GW (G0W0@PBE) gives In$_2$YAlN$_4$ (indium yttrium aluminum nitride) (space group Pm, No. 6) a computed band gap of 1.0 eV.
HSE06@PBE gives Mg$_2$SSe (space group P3m1, No. 156) a computed band gap of 3.6 eV.